crystal  space group  method  result
orthorhombic TiNiSi  Pnma  r2SCAN meta-GGA  resistivity–mean free path product along the worst axis 144 ×10⁻¹⁶ Ω m²
SnGe2O6  C2/c  r2SCAN meta-GGA  E above hull 78 meV per atom; atomisation energy per atom 4.88 eV atom⁻¹; theoretical density 5.00 g/cm^3; formation energy E_f calculated with spin–orbit coupling (SOC) -1.754 eV atom⁻¹
Sr3Mn2VO9  P2/c  r2SCAN+U  magnetic moment 0.00 μB per atom
Sr2BiFeO5  Cmc21  r2SCAN+U  splitting between the top valence band and the next same-spin band 0.00 eV